{"compound": "amorphous GaZnO_x (Ga/Zn = 1/5)", "system": "Zn atom (bonded to 4 O and 1 H; to 4 O without the defect; 1.76 Å from the defect) at interstitial H (charge -1; as H on metal; nearest metals Zn at 1.6 Å, Zn at 1.8 Å, Zn at 3.1 Å, Zn at 3.2 Å and Ga at 3.3 Å)", "method": "r2SCAN", "remark": "such values missed their lab check; a learned potential made the glass; usually not the lowest form at this charge", "electric quadrupole interaction constant C_Q(⁶⁷Zn) [MHz]": 19.4, "electric field gradient asymmetry parameter": 0.40}
{"compound": "amorphous InZnO_x (In/Zn = 1/2)", "system": "Zn atom (bonded to 4 O; 3.24 Å from the defect) at interstitial H (charge -1; as H on metal; nearest metals Zn at 1.6 Å, Zn at 1.7 Å, Zn at 3.2 Å, Zn at 3.2 Å and Zn at 3.2 Å)", "method": "HSE06 on r2SCAN geometries", "remark": "such values missed their lab check; a learned potential made the glass; usually not the lowest form at this charge", "electric quadrupole interaction constant C_Q(⁶⁷Zn) [MHz]": 30.0}